1. Ba3AlO5 (I4/mcm): r²SCAN E<sub>f</sub> -2.84 eV atom⁻¹
2. NbRhBa<sub>2</sub>O<sub>6</sub> (Fm-3m, no. 225): r²SCAN E<sub>f</sub> -2.67 eV atom⁻¹
3. NiSb<sub>2</sub>F<sub>12</sub> (P-1, no. 2): r2SCAN+U+rVV10 E<sub>f</sub> -2.44 eV atom⁻¹
4. AgSeF<sub>5</sub> (Cc, no. 9): r²SCAN E<sub>f</sub> -1.61 eV atom⁻¹
5. Ba2MnS3 (Pnma): r2SCAN+rVV10 E<sub>f</sub> -2.05 eV atom⁻¹
6. PdRhV<sub>6</sub> (Pm-3, no. 200): r²SCAN E<sub>f</sub> -0.25 eV atom⁻¹
7. Pb2Se5 (P1): r2SCAN+rVV10 E<sub>f</sub> -0.29 eV atom⁻¹
8. ThNI (P4/nmm): r2SCAN+rVV10 E<sub>f</sub> -2.06 eV atom⁻¹